Computed values

compound; space group; functional; remark; magnetic moment [Bohr magnetons per atom]
CrN₂; P-6m2; r2SCAN; -; 0.00
PdPtSe₂; R3m; rev-vdW-DF2; -; 0.00
ZnAl₂As₂Se; Cmc2₁; r2SCAN+rVV10; -; 0.00
Nd₂PdPtO₅; P2/m; r2SCAN; 4f moments left out; 0.00
Mo₂O₃(PO₄)₂; Cm; r2SCAN+U; -; 0.00
In₇Si₂O₈; Fm-3m; PBEsol; -; 0.00
RbHf2Zr4As3Te6; C2/m; r2SCAN; -; 0.00
TiAuTl; F-43m; r2SCAN; -; 0.00
WSb₂O₆; Pc; r2SCAN; -; 0.00
ScSbSe₃; Pnma; HSE06; -; 0.00
CaY₂BiTe₂; Immm; r2SCAN+rVV10; -; 0.00
Rb4Ga4Ge19; P-43n; r2SCAN; -; 0.00
In₄Al₂S₉; P6₃cm; r2SCAN+rVV10; -; 0.00
chalcopyrite-type LiPN₂; -; r2SCAN; -; 0.00
TiV2O7; Pna21; r2SCAN+U; -; 0.00
Mg₄VO₅; C2/m; r2SCAN+U; -; 0.00
half-Heusler TaCoSn; F-43m; r2SCAN+rVV10; -; 0.00
TiO(SeO₃); C2/m; r2SCAN+D4; -; 0.00
BeInAlS₄; I-4; r2SCAN; -; 0.00
K6Na2LiSb3Se6S6; Fmm2; r2SCAN+rVV10; -; 0.00
W6O15N; Pm; r2SCAN; -; 0.03
Cu₂CdSnTe₃S; Cm; r2SCAN+rVV10; -; 0.00
Mn₄Co₈ZnGaSn₂; P4/mmm; r2SCAN; -; 1.32
Ag2HgP8; P21/c; r2SCAN; -; 0.00